With EAM (force field), we obtain for ordered W₁.₅Mo₁.₅Al [R32, no. 155] (remark: without LO-TO splitting) a highest optical phonon frequency at Γ of 310 cm-1. With N12, we obtain for a (101̄0) thin film of Ni₂SiZr (~10 Å thick, indexed on the ordered crystal's axes, outermost Ni replaced by Pt) a work function Φ of 3.67 eV. Calculations on Zn at the Pt position (Zn_Pt) in PtRu [P4/nmm, no. 129] (sublattice concentration 1/16) with HSE yield a density of states within about 0.4 eV of the Fermi energy of 0.649 states/eV per atom. Calculations on the (10-10) surface of MgCdZnS3 [P63mc] (10.3 Å film) with HSE03 yield a VBM depth below vacuum of 4.73 eV. Calculations on neutral antisite Ge on the Nb sublattice (Ge_Nb) (6-fold site) in Ge₂Nb₃ [P4/mbm, no. 127] (30 atoms per supercell) with r²SCAN yield an average outward displacement of the defect's nearest neighbors of -0.022 Å and a maximum change in position of a host atom of 0.097 Å. With GGA-PBEsol, we obtain for HfMg₃Mn₂N₆ [C2/m, no. 12] (remark: not the ground state) a Voigt–Reuss–Hill shear modulus of 148.6 GPa, a Hill Young's modulus E_H of 359.8 GPa, a highest zone-center phonon frequency of the computed cell of 710.3 cm-1, a maximum local spin moment of 2.719 Bohr magnetons, a VRH Poisson's ratio of 0.211 and a longitudinal sound speed in the polycrystalline material of 7.982 km s⁻¹. With GGA-PBEsol, we obtain for CaPbO3 [Pnma] a formation energy per atom of -1.82 eV per atom. With optB88-vdW, we obtain for Ga at the In position (Ga_In) (site 2 of 3) in Al₂In₃PSb₄ [Cm, no. 8] (sublattice concentration 1/9) (remark: doubtful: it includes the strain energy of another functional's geometry) a ΔE_sub of -0.14 eV.